Simulation summary

SCAN gives Sn2Si2CGe3 (#38) (P = 2 GPa) a calculated band gap of 0.00 eV.
GGA-PBEsol predicts that ScNi2Al (P4/mmm) has a lowest optical phonon at the zone centre (negative if imaginary) of 158.8 cm⁻¹.
GGA-PBEsol predicts that ordered Sc0.5Al0.5N (#123) (under biaxial strain of +2.4% in the (001) plane) has a lowest optical phonon at the zone centre (negative if imaginary) of -53.07 cm⁻¹.
HSE gives HfZrTiN3 (C2) a calculated band gap of 0.00 eV.
GGA-PBEsol gives Ag2Cd2I5Cl (#8) a formation energy of -0.62 eV per atom.
PET-MAD-S 1.6 (machine-learned potential) gives IrSb3 (iridium triantimonide) (#204) (under biaxial strain of -1.6% in the (111) plane) an energy relative to the unstrained cell of 7.107 meV/atom and a mean in-plane stress, positive in tension of -2.862 GPa.
GGA-PBEsol predicts that GaAl2BN4 (I-42m) (-3% biaxial strain in the (001) plane, other dimensions held) (remark: without LO-TO splitting) has a highest zone-center phonon frequency of 886 cm⁻¹.
MACE-MPA-0+D3(BJ) (machine-learned potential) gives Pb2Zn3Se3Te2 (#160) (in the unit cell of Cd2Zn3Se3Te2) a lowest optical phonon at the zone centre (negative if imaginary) of -35.20 cm⁻¹.